Within DFT (r2SCAN), Sn2TaTi5 [#115] is found to have a ρ of 7.50 g/cc.